Compound & System & Method & Remark & Result \\
\hline
InGaZnO4 (R3m) with Sb on 25% of the Ga sites (3.1×10²¹ cm⁻³) & crystal with Ga and Zn in separate layers, periodic array of neutral dopants, at the undoped r2SCAN lattice, site symmetry m, no spin-orbit coupling & HSE06 on r²SCAN geometries & not checked against measurements & M_rms·V_cell for dopant scattering of electrons (q = 1.12 Å⁻¹, states 2.69 eV from Ec) 74 eV Å³ \\
cubic ZnS (F-43m) with Cl on 3.12% of the S sites (8.0×10²⁰ cm⁻³) & periodic array of neutral dopants, at the undoped r2SCAN lattice, no spin-orbit coupling & TASK on r²SCAN geometries & not checked against measurements & M_rms·V_cell for dopant scattering of electrons (q = 0.58 Å⁻¹, states 1.17 eV from Ec) 36 eV Å³ \\
α-Ga2O3 (R-3c) with In on 6.25% of the Ga sites (2.6×10²¹ cm⁻³) & periodic array of neutral dopants, at the undoped r2SCAN lattice, no spin-orbit coupling & HSE06 on r²SCAN geometries & not checked against measurements & M_rms·V_cell for dopant scattering of electrons (q = 0.86 Å⁻¹, states 1.91 eV from Ec) 23 eV Å³ \\
α-Ga2O3 (R-3c) doped with Al on 1.56% of the Ga sites (6.5×10²⁰ cm⁻³) & regularly spaced neutral dopants, constrained to the pristine r2SCAN cell, no SO coupling & LAK on r²SCAN geometries & not checked against measurements & M_rms·V_cell for dopant scattering of electrons (q = 0.59 Å⁻¹, states 1.04 eV from Ec) 32 eV Å³ \\
Bi-substituted Si3Ge (P-4m2, 3.12% of Ge atoms replaced, dopant density 3.8×10²⁰ cm⁻³) & long-range-ordered alloy, regularly spaced neutral dopants, constrained to the pristine r2SCAN cell, no SO coupling & TASK on r²SCAN geometries & not checked against measurements & M_rms·V_cell for dopant scattering of electrons (q = 0.57 Å⁻¹, states 0.21 eV from Ec) 83 eV Å³ \\
InGaZnO4 (R3m) containing 1.4×10²¹ cm⁻³ of P_Ga defects (11.1% of Ga sites) & periodically doped crystal, Ga and Zn segregated by layer, neutral dopants in a Cs configuration, cell held at the pristine r2SCAN size and shape, no spin-orbit interaction & TASK on r²SCAN geometries & not checked against measurements; another form is close in energy, and other methods may prefer it & M_rms·V_cell for dopant scattering of electrons (q = 0.73 Å⁻¹, states 1.51 eV from Ec) 11 eV Å³ \\
InGaZnO4 (R3m) containing 1.4×10²¹ cm⁻³ of Ta_Zn defects (11.1% of Zn sites) & periodically doped crystal, Ga and Zn segregated by layer, neutral dopants in a Cs configuration, cell held at the pristine r2SCAN size and shape, no spin-orbit interaction & DFT (r2SCAN) & not checked against measurements; another form is close in energy, and other methods may prefer it & M_rms·V_cell for dopant scattering of electrons (q = 0.73 Å⁻¹, states 1.51 eV from Ec) 17 eV Å³ \\
rutile GeO2 (P42/mnm) with a 6.25% Hf fraction on the Ge sublattice (2.2×10²¹ cm⁻³) & regularly spaced neutral dopants, constrained to the pristine r2SCAN cell, no SO coupling & HSE06 on r²SCAN geometries & not checked against measurements & M_rms·V_cell for dopant scattering of electrons (q = 0.90 Å⁻¹, states 1.89 eV from Ec) 19 eV Å³ \\
wurtzite CdSe (P6₃mc) in which Al replaces 6.25% of the Cd atoms, a dopant density of 1.1×10²¹ cm⁻³ & neutral dopant repeated periodically, cell clamped at the dopant-free r2SCAN+rVV10 lattice, SO coupling ignored & HSE06 on r²SCAN geometries & not checked against measurements & M_rms·V_cell for dopant scattering of electrons (q = 0.45 Å⁻¹, states 0.98 eV from Ec) 90 eV Å³ \\
heavily germanium-doped BP (F-43m, 2.7×10²¹ dopant atoms/cm³ on 6.25% of the boron sites) & regularly spaced neutral dopants, constrained to the pristine r2SCAN cell, no SO coupling & TASK on r²SCAN geometries & not checked against measurements & M_rms·V_cell for dopant scattering of electrons (q = 1.39 Å⁻¹, states 0.10 eV from Ec) 89 eV Å³ \\